## ordered Hg0.25Zn0.75S0.75Se0.25 (P3m1), [1-100] axis strained uniaxially by +3%
DFT-PBEsol results
cell volume per atom: 21.7 Å^3/atom